| Crystal | Case | Method | Remark | Result |
|---|---|---|---|---|
| layered hexagonal phase of ZnO with a cadmium cation fraction of 8.33%, constrained to stay flat | clamped to the wurtzite phase's (0001) plane at +1% biaxial strain, one quasi-random Zn44Cd4O48 cell | r2SCAN+rVV10 | - | effective coordination number of zinc 3.3; mean bond distance of Zn to its bonded neighbours 1.900 angstrom; effective coordination number of cadmium 4.1; mean bond distance of Cd to its bonded neighbours 2.138 angstrom; effective coordination number of oxygen 3.2; mean bond distance of O to its bonded neighbours 1.910 angstrom |
| Sc-doped wurtzite Zn0.67Mg0.33O with Sc on 8.33% of cation sites and charge-compensating vacancies on 4.17% of cation sites | stress-free, one quasi-random Zn26Mg16Sc4O48 cell | r2SCAN+rVV10 | - | effective coordination number of zinc 4.0; mean bond distance of Zn to its bonded neighbours 1.971 angstrom; effective coordination number of magnesium 4.0; mean bond distance of Mg to its bonded neighbours 1.967 angstrom; effective coordination number of scandium 4.2; mean bond distance of Sc to its bonded neighbours 2.018 angstrom |
| a (111) superlattice of rock-salt MgO and ZnO | 3 and 1 cation planes in turn, stress-free, space group R-3m | r2SCAN+rVV10 | not checked against measurements | Zn effective coordination number 6; largest zinc shift from the ideal position 0.00 angstrom; largest oxygen shift from the ideal position 0.04 angstrom |
| zincblende ZnO with 16.7% Co cation substitution | stress-free, one quasi-random Zn40Co8O48 cell | r2SCAN+rVV10 | an electronic state is unsure | effective coordination number of zinc 4.0; mean bond distance of Zn to its bonded neighbours 1.965 angstrom; effective coordination number of cobalt 4.0; mean bond distance of Co to its bonded neighbours 1.967 angstrom; effective coordination number of oxygen 4.0; mean bond distance of O to its bonded neighbours 1.965 angstrom |